HSE06 ΔSCF on r2SCAN+rVV10 geometries predicts that a surface Si atom (bonded to 3 Si, and to F of the adsorbate; 0.3 Å below the adsorbate-free surface's top heavy atom; one of 3 alike) beside reacted ClF3 (split into Cl (on Si) and 3 × F (on Si)) on clean (100) surface of silicon with p(2×2) ordering of buckled dimers (adsorbed at an areal density of 0.85/nm²) (remark: other products may be lower) has a Si 2p3/2 binding energy (referenced to the vacuum level of the adsorbate-free surface, calibrated to one measured line) of 105.51 eV and a Si 2p3/2 CLS relative to the substrate component of 1.21 eV.

r2SCAN ΔSCF on r2SCAN+rVV10 geometries predicts that a surface Si atom (bonded to 4 O; 2.8 Å below the surface's top heavy atom; one of 7 alike) of (0001)-oriented crystalline SiO₂ (α-quartz) with 9.7 geminal surface hydroxyls per nm² (remark: its lab check passed, but had no case like this) has a Si 2p3/2 core ionization energy (vacuum-level reference, calibrated using one measured peak) of 108.73 eV, a Si 2p3/2 CLS relative to the substrate component of 0.04 eV, an initial-state component of the Si 2p3/2 binding energy shift with respect to the substrate line of -0.03 eV and a core-hole screening contribution to the Si 2p3/2 BE shift relative to the substrate signal of 0.07 eV.